{"formula": "SrCa2LaIr", "sg": "P4/mmm", "xc": "r²SCAN", "mean imaginary relative permittivity ε″ due to interband transitions in the 800–2500 nm range": 24.1, "average 700–1350 nm optical absorption per particle volume for a small spherical nanoparticle in water [μm² per μm³]": 7.4, "average 400–700 nm optical absorption per particle volume for a small spherical nanoparticle in water [μm² per μm³]": 28.8}
{"formula": "Cu6ZnGe2", "sg": "P-62m", "xc": "r²SCAN", "mean imaginary relative permittivity ε″ due to interband transitions in the 800–2500 nm range": 52.2, "average 700–1350 nm optical absorption per particle volume for a small spherical nanoparticle in water [μm² per μm³]": 3.6, "average 400–700 nm optical absorption per particle volume for a small spherical nanoparticle in water [μm² per μm³]": 14.9}
{"formula": "Ta₃Zn₂Al₁₀", "sg": "#12", "xc": "r²SCAN", "mean imaginary relative permittivity ε″ due to interband transitions in the 800–2500 nm range": 24.5, "average 700–1350 nm optical absorption per particle volume for a small spherical nanoparticle in water [μm² per μm³]": 2.9, "average 400–700 nm optical absorption per particle volume for a small spherical nanoparticle in water [μm² per μm³]": 7.4}
{"formula": "Ni₂RhIr₂", "sg": "#71", "xc": "r²SCAN", "mean imaginary relative permittivity ε″ due to interband transitions in the 800–2500 nm range": 95.9, "average 700–1350 nm optical absorption per particle volume for a small spherical nanoparticle in water [μm² per μm³]": 2.0, "average 400–700 nm optical absorption per particle volume for a small spherical nanoparticle in water [μm² per μm³]": 8.1}
{"formula": "Na3IrB", "sg": "P4/nmm", "xc": "r²SCAN", "mean imaginary relative permittivity ε″ due to interband transitions in the 800–2500 nm range": 13.9, "average 700–1350 nm optical absorption per particle volume for a small spherical nanoparticle in water [μm² per μm³]": 9.7, "average 400–700 nm optical absorption per particle volume for a small spherical nanoparticle in water [μm² per μm³]": 65.1}
{"formula": "Hg₂In₃", "sg": "#139", "xc": "r²SCAN", "mean imaginary relative permittivity ε″ due to interband transitions in the 800–2500 nm range": 29.9, "average 700–1350 nm optical absorption per particle volume for a small spherical nanoparticle in water [μm² per μm³]": 1.5, "average 400–700 nm optical absorption per particle volume for a small spherical nanoparticle in water [μm² per μm³]": 7.1}
{"formula": "Pr₂NiSn₄", "sg": "#62", "xc": "r²SCAN", "mean imaginary relative permittivity ε″ due to interband transitions in the 800–2500 nm range": 35.8, "average 700–1350 nm optical absorption per particle volume for a small spherical nanoparticle in water [μm² per μm³]": 5.6, "average 400–700 nm optical absorption per particle volume for a small spherical nanoparticle in water [μm² per μm³]": 14.3}
{"formula": "Li₃Mg₃Pd₃Si₂P", "sg": "#44", "xc": "r²SCAN", "mean imaginary relative permittivity ε″ due to interband transitions in the 800–2500 nm range": 16.2, "average 700–1350 nm optical absorption per particle volume for a small spherical nanoparticle in water [μm² per μm³]": 17.7, "average 400–700 nm optical absorption per particle volume for a small spherical nanoparticle in water [μm² per μm³]": 9.8}
{"formula": "ScTa₂C₃", "sg": "#71", "xc": "r²SCAN", "mean imaginary relative permittivity ε″ due to interband transitions in the 800–2500 nm range": 12.7, "average 700–1350 nm optical absorption per particle volume for a small spherical nanoparticle in water [μm² per μm³]": 12.0, "average 400–700 nm optical absorption per particle volume for a small spherical nanoparticle in water [μm² per μm³]": 12.3}
{"formula": "Sr₄Ir₆O₁₉", "sg": "#197", "case": "wavelength: 633, thickness: 10", "xc": "r²SCAN", "mean imaginary relative permittivity ε″ due to interband transitions in the 800–2500 nm range": 21.9}
{"formula": "ordered ZnGa₀.₅Al₁.₅", "sg": "#63", "xc": "r²SCAN", "mean imaginary relative permittivity ε″ due to interband transitions in the 800–2500 nm range": 146.5, "average 700–1350 nm optical absorption per particle volume for a small spherical nanoparticle in water [μm² per μm³]": 0.6, "average 400–700 nm optical absorption per particle volume for a small spherical nanoparticle in water [μm² per μm³]": 2.1}
{"formula": "Np₂Fe₃Co", "sg": "#194", "xc": "r²SCAN", "mean imaginary relative permittivity ε″ due to interband transitions in the 800–2500 nm range": 52.4, "average 700–1350 nm optical absorption per particle volume for a small spherical nanoparticle in water [μm² per μm³]": 3.5, "average 400–700 nm optical absorption per particle volume for a small spherical nanoparticle in water [μm² per μm³]": 10.8}
{"formula": "Y₃GeS₂", "sg": "#151", "xc": "r²SCAN", "mean imaginary relative permittivity ε″ due to interband transitions in the 800–2500 nm range": 4.6, "average 700–1350 nm optical absorption per particle volume for a small spherical nanoparticle in water [μm² per μm³]": 15.4, "average 400–700 nm optical absorption per particle volume for a small spherical nanoparticle in water [μm² per μm³]": 15.6}
{"formula": "VRuIr₆", "sg": "#225", "xc": "r²SCAN", "mean imaginary relative permittivity ε″ due to interband transitions in the 800–2500 nm range": 73.9, "average 700–1350 nm optical absorption per particle volume for a small spherical nanoparticle in water [μm² per μm³]": 2.6, "average 400–700 nm optical absorption per particle volume for a small spherical nanoparticle in water [μm² per μm³]": 6.7}
{"formula": "Al₂H", "sg": "#136", "xc": "r²SCAN", "mean imaginary relative permittivity ε″ due to interband transitions in the 800–2500 nm range": 63.5, "average 700–1350 nm optical absorption per particle volume for a small spherical nanoparticle in water [μm² per μm³]": 0.9, "average 400–700 nm optical absorption per particle volume for a small spherical nanoparticle in water [μm² per μm³]": 4.2}
{"formula": "LuTiN₂", "sg": "#166", "xc": "r²SCAN", "mean imaginary relative permittivity ε″ due to interband transitions in the 800–2500 nm range": 6.1, "average 700–1350 nm optical absorption per particle volume for a small spherical nanoparticle in water [μm² per μm³]": 20.1, "average 400–700 nm optical absorption per particle volume for a small spherical nanoparticle in water [μm² per μm³]": 18.5}
{"formula": "LaMgPt", "sg": "#189", "xc": "r²SCAN", "mean imaginary relative permittivity ε″ due to interband transitions in the 800–2500 nm range": 38.1, "average 700–1350 nm optical absorption per particle volume for a small spherical nanoparticle in water [μm² per μm³]": 5.9, "average 400–700 nm optical absorption per particle volume for a small spherical nanoparticle in water [μm² per μm³]": 24.8}
{"formula": "Cu₇Ge₂", "sg": "#189", "xc": "r²SCAN", "mean imaginary relative permittivity ε″ due to interband transitions in the 800–2500 nm range": 62.5, "average 700–1350 nm optical absorption per particle volume for a small spherical nanoparticle in water [μm² per μm³]": 2.8, "average 400–700 nm optical absorption per particle volume for a small spherical nanoparticle in water [μm² per μm³]": 17.6}
{"formula": "Ca₂Pd₄Sn₃", "sg": "#64", "xc": "r²SCAN", "mean imaginary relative permittivity ε″ due to interband transitions in the 800–2500 nm range": 43.5, "average 700–1350 nm optical absorption per particle volume for a small spherical nanoparticle in water [μm² per μm³]": 4.6, "average 400–700 nm optical absorption per particle volume for a small spherical nanoparticle in water [μm² per μm³]": 29.6}
{"formula": "AgGaAl₄", "sg": "#63", "xc": "r²SCAN", "mean imaginary relative permittivity ε″ due to interband transitions in the 800–2500 nm range": 123.0, "average 700–1350 nm optical absorption per particle volume for a small spherical nanoparticle in water [μm² per μm³]": 1.1, "average 400–700 nm optical absorption per particle volume for a small spherical nanoparticle in water [μm² per μm³]": 3.3}
{"formula": "PtAuTe₄", "sg": "#164", "xc": "r²SCAN+rVV10", "mean imaginary relative permittivity ε″ due to interband transitions in the 800–2500 nm range": 76.1, "average 700–1350 nm optical absorption per particle volume for a small spherical nanoparticle in water [μm² per μm³]": 2.3, "average 400–700 nm optical absorption per particle volume for a small spherical nanoparticle in water [μm² per μm³]": 16.5}
{"formula": "CdIn", "sg": "I41/a", "xc": "r²SCAN", "mean imaginary relative permittivity ε″ due to interband transitions in the 800–2500 nm range": 81.1, "average 700–1350 nm optical absorption per particle volume for a small spherical nanoparticle in water [μm² per μm³]": 1.9, "average 400–700 nm optical absorption per particle volume for a small spherical nanoparticle in water [μm² per μm³]": 7.8}
{"formula": "LaSnS", "sg": "#129", "xc": "r²SCAN+rVV10", "mean imaginary relative permittivity ε″ due to interband transitions in the 800–2500 nm range": 5.6, "average 700–1350 nm optical absorption per particle volume for a small spherical nanoparticle in water [μm² per μm³]": 5.8, "average 400–700 nm optical absorption per particle volume for a small spherical nanoparticle in water [μm² per μm³]": 23.1}
{"formula": "Ni₂V₈O₁₅", "sg": "#15", "xc": "r²SCAN", "mean imaginary relative permittivity ε″ due to interband transitions in the 800–2500 nm range": 12.8, "average 700–1350 nm optical absorption per particle volume for a small spherical nanoparticle in water [μm² per μm³]": 14.4, "average 400–700 nm optical absorption per particle volume for a small spherical nanoparticle in water [μm² per μm³]": 10.5}